Computed values

Crystal & Symmetry & Method & net spin moment [μB/atom] \\
\hline
ZnNi4O5 & I4/m & r2SCAN+U & 0.00 \\
1T-HfSe$_{2}$ & - & r2SCAN+rVV10 & 0.00 \\